DFT results

According to rVV10, TiMoRu$_3$Ni$_3$ (#99) has an E$_f$ of -0.19 eV per atom.